{"formula": "Sr3PCl3", "sg": "Pm-3m", "case": "fixed Ca3PCl3 cell", "xc": "r²SCAN", "mean distance to the nearest neighbour [Å]": 2.844, "mean distance from the Sr site to its 6 nearest neighbours [Å]": 2.844}